Calculated properties

one-shot HSE06 on r2SCAN+rVV10 orbitals and geometries gives a free-standing (101) slab of tetragonal (P42/nmc) Hf₀.₅Zr₀.₅O₂ with 6 cation layers (indexed on a 3.6 × 3.6 × 5.2 Å cell, Hf and Zr in alternate planes, with 2 H2O taken up on each face per 45 Å² cell) (remark: not checked against measurements) an energy measured from the monoclinic (P21/c) bulk and a reservoir of free H₂O at 0 K of 190.1 meV per cation and an E_rel of the parent crystal (reference: bulk monoclinic P21/c) of 125.9 meV per cation. LDA on r2SCAN+rVV10 geometries predicts that a slab model of the monoclinic HfO₂ (-101) surface (P21/c, free-standing, 8 cation layers) (with 4 H2O taken up on each face per 35 Å² cell) (remark: not checked against measurements) has an energy measured from the monoclinic (P21/c) bulk and a reservoir of free H₂O at 0 K of -306.1 meV per cation. LDA on r2SCAN+rVV10 geometries gives a slab model of the monoclinic ZrO₂ (111) surface (P21/c, free-standing, 5 cation layers) (with 6 H2O taken up on each face per 49 Å² cell) (remark: not checked against measurements) an energy measured from the monoclinic (P21/c) bulk and a reservoir of free H₂O at 0 K of -385.8 meV per cation.